Calculated properties

compound	case	theory	remark	result
adsorbate-free Cu (111) facet	surface Cu atom (bonded to 9 Cu, and to C of the adsorbate; level with the adsorbate-free surface's top heavy atom; one of 5 alike) beside the adsorbed product of the step CCTBA → CO* + C11H10Co2O5* (CCTBA dissociates at its Co-C bond), surface coverage 1.14 nm⁻²	PBEsol ΔSCF on r²SCAN+rVV10 geometries	its lab check passed, but had no case like this; the product may have lower forms	Cu 2p3/2 binding energy (referenced to the Fermi level, calibrated to one measured line) 933.06 eV; ΔBE(Cu 2p3/2) vs. the substrate peak 0.25 eV
Cu2O(111) (clean surface)	surface Cu atom (bonded to O, and to Cl of the adsorbate; 0.7 Å below the adsorbate-free surface's top heavy atom; Cu-O 1.89 Å, Cu-adsorbate Cl 2.24 Å) beside reacted SiCl4 (split into Cl3Si (on Cu and O) and Cl (on Cu)), surface coverage 0.81 nm⁻²	r²SCAN ΔSCF on r²SCAN+rVV10 geometries	its lab check passed, but had no case like this; another termination may be more stable; the surface is metastable, as it has a lower form; includes a rearrangement of the slab; its calibration, in a metal, may not carry over; other products may be lower; less sure for a transition metal in a compound	Cu 2p3/2 BE (vs. E_vac of the adsorbate-free surface, one-point calibration to experiment) 937.82 eV